Computed values

## CaNi2GeSi (P4/nmm, No. 129), constrained to the CaPt2GeSi lattice
GGA-PBEsol results
bulk modulus K: 50 GPa

## Ru9Pt (P-6m2, No. 187)
GGA-PBEsol results
remark: without LO-TO splitting
highest phonon wavenumber at q = 0 (without LO–TO splitting): 276 cm^-1